DFT results

We ran ωB97M-V/SMD//B3LYP-D4 with no outer waters on aqueous [Ga(C4H5O6)(H2O)5]²⁺ (octahedral, singlet, ligand bound by 1 carboxyl O, protonated at alcohol O ×2 and carboxyl O; ligand, in any protonation state: L-tartrate) and found that its IAO partial charge of Ga is 1.39 e, its intrinsic atomic orbital charge on the L-tartrate ligand is -0.50 e, its average intrinsic atomic orbital (IAO) charge per coordinated water molecule is 0.22 e and its highest IAO charge on any H atom is 0.457 e.

When the [Ga(C3H4N2)2(H2O)4]3+ cation in aqueous media (octahedral, singlet, ligand bound by 2 ring N, protonated at ring N ×2; ligand, in any protonation state: imidazole) is calculated with ωB97M-V/SMD//B3LYP-D4 with no outer waters, the IAO partial charge of Ga is 1.31 e, the mean intrinsic atomic orbital charge per imidazole ligand is 0.37 e, the average intrinsic atomic orbital (IAO) charge per coordinated water molecule is 0.24 e and the highest IAO charge on any H atom is 0.451 e.

When aqueous-phase [Ga(NH3)3(OH)(H2O)2]2+ (octahedral, S = 0) is calculated with ωB97M-V/SMD//B3LYP-D4 with no outer waters, the IAO partial charge of Ga is 1.30 e, the mean IAO charge per ammine ligand is 0.29 e, the average intrinsic atomic orbital (IAO) charge per coordinated water molecule is 0.19 e, the hydroxo ligand charge q(OH) from IAO population analysis is -0.57 e and the highest IAO charge on any H atom is 0.438 e.